Computed values

crystal; space group; case; theory; remark; result
ordered Sc₀.₆Al₀.₄N; Immm, No. 71; [100], [001] shear strain component = +3%; GGA-PBEsol; -; "reciprocal of the direction-averaged inverse hole effective mass 0.408 m_0; strain-induced change in total energy 3.261 meV atom⁻¹; stress in shear 3.462 GPa"
cubic perovskite PbSnO3; Pm-3m; -; TPSS; doubtful; reciprocal of the direction-averaged inverse hole effective mass 1.434 m_0
HfSeS; P3m1, No. 156; -; vdW-DF2; -; reciprocal of the direction-averaged inverse hole effective mass 0.348 m_0
MgCdSnGeO₆; R3, No. 146; +1.5% isotropic strain within the (0001) plane; optB88-vdW; -; reciprocal of the direction-averaged inverse hole effective mass 2.146 m_0
ordered Mg₀.₄Zn₀.₆O; Imm2, No. 44; +1% biaxial strain parallel to (001), zero out-of-plane strain; GGA-PBEsol; -; "reciprocal of the direction-averaged inverse hole effective mass 1.240 m_0; strain-induced change in total energy 1.812 meV atom⁻¹; mean biaxial stress (tension positive) 2.713 GPa"
ordered AlSb₀.₇₅P₀.₂₅; P-43m, No. 215; uniaxial [111] strain of +2%; WC; -; "reciprocal of the direction-averaged inverse hole effective mass 0.189 m_0; strain-induced change in total energy 3.394 meV atom⁻¹; longitudinal stress in uniaxial tension (+) or compression (−) 2.003 GPa"
ordered Ge₀.₅Sn₀.₅O; P4/nmm, No. 129; -; rev-vdW-DF2; -; reciprocal of the direction-averaged inverse hole effective mass 2.981 m_0
ordered Zr₀.₂₅Ti₀.₇₅O₂; P2, No. 3; uniaxial [001] strain of -0.8%; r²SCAN; -; "reciprocal of the direction-averaged inverse hole effective mass 2.189 m_0; strain-induced change in total energy 0.549 meV atom⁻¹; longitudinal stress in uniaxial tension (+) or compression (−) -2.034 GPa"
ordered W₀.₂₅Mo₀.₇₅O₃; Pm, No. 6; [010], [100] shear strain component = +2.25%; LDA; -; reciprocal of the direction-averaged inverse hole effective mass 1.718 m_0
ordered In₁.₅Ga₀.₅O₃; R32, No. 155; -; PBE+D3(BJ); doubtful; reciprocal of the direction-averaged inverse hole effective mass 1.651 m_0
CsAlSiO₄; P1, No. 1; -; LDA; doubtful; reciprocal of the direction-averaged inverse hole effective mass 6.364 m_0
Al2PAs; P3m1; +2.4% shear strain between [0001] and [1-100]; GGA-PBE; -; reciprocal of the direction-averaged inverse hole effective mass 0.354 m_0